Simulation summary

At the r2SCAN+rVV10 level, Ge,Sn-codoped polar orthorhombic ZrO$_2$ (Pca2₁) with 3.12% Ge and 3.12% Sn on the cation sites (at zero stress, one Zr$_{30}$GeSnO$_{64}$ SQS realization, spatially uniform switching, roles of polar and spacer layers exchanged) (remark: not checked against measurements; the band's highest image may be no saddle) shows a ferroelectric switching barrier of 24.9 meV per formula unit. According to r2SCAN-D4//ωB97X-D3(BJ), the reactant-side complex (gas-phase insertion, MoF$_5$ + SiF$_2$ → Mo(SiF$_3$)F$_4$) (doublet state) (remark: not checked against measurements) has an enthalpy minus the summed enthalpies of the isolated reactants, all at 298 K of -67.7 kJ/mol. According to DD-r2SCAN + one-dimensional multiphonon theory with HSE06 coupling, F$_{\mathrm{O}}$ in ordered Hf$_{0.5}$Zr$_{0.5}$O$_2$ (Pc) (O position, neighbour shell 1 Hf + 2 Zr averaging 2.11 Å, spin moment 1 μB at q = 0, 0 μB at q = -1) (remark: a lower electronic state was found; such values missed their lab check badly, and real capture can be far faster) has a σ$_n$(T = 300 K) for direct multiphonon capture of an electron at a defect of charge 0 of 3.1e-15 cm². At the rev-vdW-DF2 level, the decomposition of surface-bound CH$_3$OH to surface-bound CH$_3$O and H on Mo(110) with 3.6 coadsorbed PF$_3$ per nm² (surface cell area 1.12 nm²) shows a r(O···H) of the scissile bond in the transition structure of 1.21 Å, a magnitude of the TS imaginary frequency with the slab atoms held fixed of 1224 1/cm, a net Bader charge of the adsorbate at the transition state of -0.31 e and a zero-point energy correction to the forward activation energy of -0.21 eV. At the PBEsol on HSE06 geometries level, N on O's site next to Nb on Hf's site in monoclinic HfO2 (P21/c) (charge +1, spin 1/2, on the O site with 3 Hf at a mean 2.08 Å, about C1 symmetry) (remark: this charge is never the stable one) shows a combined contribution of all hafnium atoms to the net spin magnetisation of 0.00 electrons, a combined contribution of all nitrogen atoms to the net spin magnetisation of 0.72 electrons, a combined contribution of all niobium atoms to the net spin magnetisation of -0.02 electrons and a combined contribution of all oxygen atoms to the net spin magnetisation of 0.29 electrons. At the PBEsol level, (Mg, Si) co-doped layered hexagonal GaN with 16.7% Mg and 16.7% Si on the cation sites, layers held flat (wz (0001) in-plane lattice, ε$_∥$ = -2%, 1 SQS, Ga$_{32}$Mg$_8$Si$_8$N$_{48}$) (remark: not checked against measurements) shows a ΔE vs. wurtzite film of 591.5 meV per formula unit. At the HSE06 on r2SCAN geometries level, a Zn atom (bonded to 4 O; 3.83 Å from the defect) at interstitial H (charge -1; as a hydroxyl; nearest metals Zn at 2.5 Å, Zn at 2.6 Å, Zn at 2.7 Å, Zn at 2.8 Å and Zn at 2.9 Å) in amorphous In-Zn-O with In:Zn = 1:2 (remark: such values missed their lab check; a learned potential made the glass; it may ionize in a larger cell; metals trap two of the electrons, and in HSE06 such forms are almost never as stable as charge +1; includes a lasting rearrangement of the glass) shows a ⁶⁷Zn NQCC (C_Q) of 16.3 MHz. According to r²SCAN, an O atom (bonded to 3 Ga; 2.49 Å from the defect) at interstitial H (charge -1; as a hydroxyl; nearest metals Ga at 2.5 Å, Ga at 2.5 Å, Ga at 2.7 Å, Ga at 2.9 Å and Ga at 3.1 Å) in Ga$_2$O$_3$ in the amorphous state (remark: such values missed their lab check; a learned potential made the glass; metals trap two of the electrons) has a ¹⁷O quadrupolar coupling constant C_Q of 5.70 MHz and an asymmetry parameter of the nuclear quadrupole interaction of 0.43. At the PBE0-D4//rev-vdW-DF2 level, the sublimation of 2 mol of solid HgI$_2$ to 1 mol of gaseous Hg$_2$I$_4$ (layer lattice, sp. gr. P42/nmc, primitive-cell Z = 2) (remark: the same calculation in rev-vdW-DF2 missed its lab check on differences between like compounds; the volume may be wrong, to judge by measurements) shows a static sublimation energy without vibrational contributions of 171.8 kJ/mol and a Δ$_{sub}$H at 298 K of 166.8 kJ/mol. At the optB86b-vdW on r2SCAN geometries level, Rh$_{\mathrm{Ti}}$ in RuTi (Pm-3m) (remark: not checked against measurements) shows a Rh impurity formation energy, referenced to bulk Rh and bulk Ti of 2.40 eV. At the B2GP-PLYP-D3(BJ)//ωB97X-D3(BJ) level, the gas-phase ion-pair formation e⁻ + Pt(OH)(acac) → Pt(acac)⁺ + OH⁻ + e⁻ (acac: acetylacetonato) (remark: not checked against measurements) shows an E$_{th}$ (thermochemical, 0 K) of 8.85 eV. According to rev-vdW-DF2, F-precovered Ir(211) (12.8 F per nm²) with adsorbed BH$_2$ (surface cell area 1.09 nm²) (remark: a bond is so stretched that an adsorbate may be little more than its pieces; the layer rearranges into a higher form than its reference, and a lower one may exist) has a nearest surface Ir distance from adsorbate B of 2.11 Å, a nearest surface Ir distance from adsorbate H of 1.66 Å and a boron–hydrogen bond length in the adsorbate of 1.20 Å. According to DD-PBE0, Cl_i in a-In-Ga-O (In:Ga = 2:1) (E$_F$ = E$_{CBM}$, μ = ½E(Cl$_2$)) (remark: a learned potential made the glass; not checked against measurements) has a σ(E$_f$) over sites, q = -1 of 0.33 eV. At the ωB97X-D3(BJ) level, the transition state of the gas-phase ligand exchange Cu(iPr-amd) + SiCl4 → CuCl + SiCl3N(C(CH3)(NCH(CH3)2))(CH(CH3)2) (singlet path; iPr-amd: N,N'-diisopropylacetamidinate) shows a Cu-N distance (breaking bond) of 2.00 Å, a MBO(Cu–N) for the breaking bond of 0.77, a Si-Cl distance (breaking bond) of 2.09 Å, a MBO(Si–Cl) for the breaking bond of 1.01, a length of the developing copper–chlorine bond of 2.33 Å and a MBO(Cu···Cl) for the bond being formed of 0.37. At the r²SCAN level, N_O point defect close to the interface of amorphous Al$_2$O$_3$ on amorphous InGaZnO$_4$ (layer: amorphous Al$_2$O$_3$, distance from interface 2: 0.4 Å, bonded atoms: 2 Al + 2 In) (remark: one site in one model; a metastable level in HSE06; the glass itself may hold the carrier; the same calculation in HSE06 missed its lab check) shows a (0/-1) charge transition level above the a-InGaZnO$_4$ VBM of 0.95 eV. According to r²SCAN, B trapped at a vacancy of Si in VSi2 (P6222) (B next to 5 Si and 5 V) has a partial charge on boron from Bader analysis of -0.80 e and a B Bader volume of 11.1 Å³. At the PBE0-D3(BJ)//ωB97X-D3(BJ) level, the precursor complex of the gas-phase O-atom transfer Mo(CH$_2$CHCHCH$_2$)$_2$ + N$_2$O → MoO(CH$_2$CHCHCH$_2$)$_2$ + N$_2$ (triplet state) (remark: not checked against measurements) shows an enthalpy minus the summed enthalpies of the isolated reactants, all at 298 K of -20.4 kJ/mol. At the DD-PBE0 on HSE06 geometries level, a La$_{\mathrm{Zr}}$-Si$_{\mathrm{Zr}}$ pair in monoclinic ZrO$_2$ (P2$_1$/c) (charge 0, spin 1/2, about C1 symmetry, nucleus: Si with 4 O at 1.63 to 1.69 Å, part of the defect, 3.07 Å from the atom with the most spin) (remark: a lower, rearranged state exists) shows a Voronoi spin population of the atom of -0.002 electrons. According to HISS, a Ge dangling bond (backed by two Si and one Ge) near the interface of SiO2 on relaxed Si0.5Ge0.5(001) (1.4 Å into the Si0.5Ge0.5 from interface 1, total charge 0, reaction: Ge• + HF → Ge-F + H) (remark: one path at one site in one model; the released atom ends up bonded, not free; not checked against measurements) has an IS energy referenced to the separated reactants, neutral dangling bond and gas-phase HF of -0.12 eV, a transition-state energy relative to the isolated neutral dangling bond and gas-phase HF of 1.88 eV and a final-state energy relative to the isolated neutral dangling bond and gas-phase HF of 0.51 eV. According to r²SCAN, Rh$_{\mathrm{N}}$ in NbN (P-6m2) has a partial charge on rhodium from Bader analysis of -0.97 e, a μ(Rh) of 0 μB, a relaxation volume of 14.8 Å³, a shortest Rh-Nb interatomic distance of 2.39 Å and a shortest Rh-N interatomic distance of 2.93 Å. According to ωB97X-D3(BJ), the product complex of the gas-phase silylation Co(acac)2 + SiH2Cl2 → Co(SiHCl2)(acac) + Hacac (quartet; Hacac: acetylacetone (enol), acac: acetylacetonate) has a H-O internuclear distance for the bond formed in going from reactants to products of 1.00 Å and a MBO of the H–O bond that forms in the reaction of 0.90. According to HSE06, Ag$_{\mathrm{i}}$ in 1T-HfS$_2$ (using elemental reference phases for the atomic chemical potentials) (remark: a lower state may be missing; not checked against measurements) has a defect formation energy E^f for a mid-gap Fermi level of 0.08 eV, a preferred defect charge q with the electron chemical potential at mid-gap of 1 e and an E$_f$(q = +1, E$_F$ = E$_{VBM}$) of -0.85 eV. According to G0W0@ωB97X-D3(BJ)//ωB97X-D3(BJ), gaseous NbHEt4 (name: tetraethylhydridoniobium) (remark: not checked against measurements) has an IE of occupied level 13, numbered from the top with degenerate levels merged of 15.5 eV, an IE of occupied level 14, numbered from the top with degenerate levels merged of 19.5 eV, an IE of occupied level 15, numbered from the top with degenerate levels merged of 19.8 eV, an IE of occupied level 16, numbered from the top with degenerate levels merged of 23.4 eV and an IE of occupied level 17, numbered from the top with degenerate levels merged of 24.0 eV. At the HSE06-D3(BJ)//r2SCAN+rVV10 with a CCSD(T) cluster correction level, the etch step (*N)2Si(OH)2 + HF(g) → (*N)SiF(OH)2 + *NH (HF breaking the Si-N back bond; once the site has reacted with 1 H2O; the site also has a dative bond to *NH2) on NH$_2$/NH-terminated β-Si$_3$N$_4$(0001) (6.0 NH$_2$/nm², 6.0 NH/nm²) (1.50 nm² surface cell) (remark: r2SCAN+rVV10 missed its lab check on barriers; a higher saddle may lie on the way; a lower path may exist; includes the relief of any strain from the step before) shows a forward barrier from the adsorbed state of 1.43 eV and a TS energy relative to isolated reactants of 0.71 eV.